Simulation summary

Formula  Symmetry  Case  Method  Remark  Surface energy γ [J/m2]
LiTl<sub>2</sub>GaF<sub>6</sub> (lithium thallium gallium fluoride)  Fm-3m, cubic  (1 1 1) face  r2SCAN  may be polar  0.51
HfTa<sub>2</sub>N (hafnium tantalum nitride)  P4/nmm, tetragonal  (1 1 1) face  r2SCAN  -  2.43
Sc<sub>3</sub>Se<sub>4</sub> (scandium selenide)  Pm-3m, cubic  (1 0 0) face  r2SCAN+rVV10  -  0.66
LiLa3Y3Al3Te2Se12  P3  (0001) surface  r2SCAN+rVV10  -  0.65
NbNOF<sub>6</sub>  P-1, triclinic  (0 1 1) face  r2SCAN  -  0.14
Ru<sub>3</sub>Ti<sub>3</sub>AsP<sub>2</sub>  Cm, monoclinic  (1 1 1) face  r2SCAN+rVV10  -  2.11
WNa<sub>2</sub>OF<sub>6</sub>  Cm, monoclinic  (0 1 0) face  r2SCAN+U+rVV10  perhaps lowered by a distortion  0.37
CaBi<sub>3</sub>O<sub>6</sub> (calcium bismuth oxide)  R-3, rhombohedral  (01-12) face  r2SCAN  perhaps lowered by a distortion  0.28
molybdenum(IV) selenide  P31m, trigonal  (10-12) face  r2SCAN+rVV10  perhaps lowered by a distortion  0.42
NaGa3SnP4  P3m1  (0001) surface  r2SCAN+rVV10  may be polar  0.73
InSn<sub>2</sub>Br<sub>5</sub> (indium tin bromide)  I4/mcm, tetragonal  (2 1 3) face  r2SCAN+rVV10  -  0.24
MgFeScO<sub>4</sub> (magnesium iron scandium oxide)  P4<sub>1</sub>22, tetragonal  (0 0 1) face  r2SCAN+U  -  1.48
GaLaGeO<sub>5</sub>  C2/c, monoclinic  (1 0 0) face  r2SCAN  -  0.42
Pt<sub>3</sub>PdLa<sub>2</sub>Li<sub>2</sub>O<sub>8</sub>  Pmm2, orthorhombic  (1 0 0) face  r2SCAN  -  1.16
ordered CdSiAs<sub>0.5</sub>P<sub>1.5</sub>  C2, monoclinic  (3 0 -1) face  r2SCAN  -  0.77
DyScSe<sub>3</sub> (dysprosium scandium selenide)  Pnma, orthorhombic  (1 0 1) face  r2SCAN  -  0.63
RaZrS<sub>3</sub> (radium zirconium sulfide)  Pnma, orthorhombic  (1 0 1) face  r2SCAN+rVV10  may be polar  0.73
SmHgW<sub>2</sub>O<sub>8</sub> (samarium mercury tungsten oxide)  P-1, triclinic  (0 1 -1) face  r2SCAN  -  0.56
Au-Hg compound Au<sub>3</sub>Hg  Pm-3m, cubic  (2 2 1) face  r2SCAN  -  0.66
AgCuAl2S4  I-42m  (103) surface  r2SCAN  may be polar  0.62
Rh<sub>2</sub>Te (rhodium telluride)  Fm-3m, cubic  (3 3 1) face  PBEsol  -  1.07
ScCsP<sub>2</sub>Se<sub>6</sub>  P312, trigonal  (0001) face  r2SCAN+rVV10  -  0.21
Sc<sub>3</sub>CdN (scandium cadmium nitride)  Pm-3m, cubic  (3 1 0) face  r2SCAN  -  1.79
Li-Pd-Be compound LiPdBe<sub>4</sub>  F-43m, cubic  (1 0 0) face  r2SCAN  -  1.98
ordered CdIn<sub>3</sub>SnAs<sub>0.5</sub>P<sub>4.5</sub>  P1, triclinic  (2 -2 1) face  r2SCAN+rVV10  may be polar  0.93
cobalt sesquioxide  Pbcn, orthorhombic  (0 1 0) face, without spin polarization  r2SCAN  -  2.39
Cs2Bi2V2MoO12  Cc  (31-2) surface  r2SCAN  -  0.35
ordered Hf<sub>0.5</sub>Ti<sub>0.5</sub>N  P6<sub>3</sub>/mmc, hexagonal  (10-13) face  r2SCAN  -  2.01
Sc-Tc-Ni compound Sc<sub>2</sub>TcNi  Fm-3m, cubic  (1 1 0) face, without spin polarization  r2SCAN+rVV10  -  2.15
cooperite (platinum monosulfide)  -  (1 0 0) face  r2SCAN  -  1.10
SrNiH<sub>3</sub> (strontium nickel hydride)  Pm-3m, cubic  (1 1 1) face, without spin polarization  r2SCAN  -  0.89
ordered Hg<sub>0.25</sub>Cd<sub>0.75</sub>  Pm-3m, cubic  (1 1 1) face  r2SCAN  -  0.36